{"formula": "PtBiSb", "sg": "No. 198", "xc": "r2SCAN meta-GGA", "volume [Å³/atom]": 24.4}
{"formula": "Cu2SiO4", "sg": "No. 141", "xc": "r2SCAN meta-GGA", "volume [Å³/atom]": 10.5}
{"formula": "AgHgBr3", "sg": "Cc", "xc": "r²SCAN+rVV10", "volume [Å³/atom]": 29.9}
{"formula": "Bi2Cd2Zr3S11", "sg": "No. 164", "xc": "r²SCAN+rVV10", "volume [Å³/atom]": 23.2}
{"formula": "FeNiSi2", "sg": "No. 225", "xc": "r2SCAN meta-GGA", "volume [Å³/atom]": 10.9}
{"formula": "BiTeBr", "sg": "No. 156", "xc": "DFT (PBE)", "volume [Å³/atom]": 39.4}
{"formula": "Ca6MgCd2", "sg": "No. 71", "xc": "r2SCAN meta-GGA", "volume [Å³/atom]": 34.8}
{"formula": "ScRu2Pd2Al3", "sg": "No. 115", "xc": "r2SCAN meta-GGA", "volume [Å³/atom]": 14.3}
{"formula": "Lu2Co9Pt7", "sg": "No. 139", "xc": "DFT (PBEsol)", "volume [Å³/atom]": 13.4}
{"formula": "Ni3Fe3Se5S3", "sg": "No. 8", "xc": "r2SCAN meta-GGA", "volume [Å³/atom]": 18.1}
{"formula": "Nd2CrN2S", "sg": "No. 59", "xc": "HSE06 hybrid DFT", "volume [Å³/atom]": 16.8}
{"formula": "CrTi2VO8", "sg": "No. 5", "xc": "r2SCAN meta-GGA", "volume [Å³/atom]": 11.1}